Calculated properties

We ran scalar-relativistic r2SCAN on an isolated pair of neutral Mn and Mo atoms (lowest electronic state found) and found that its gap from the lowest to the next electron configuration found with the atoms 1.8 Å apart is 0.13 eV, its gap from the lowest to the next electron configuration found with the atoms 2 Å apart is 0.01 eV and its gap from the lowest to the next electron configuration found with the atoms 2.2 Å apart is 0.19 eV.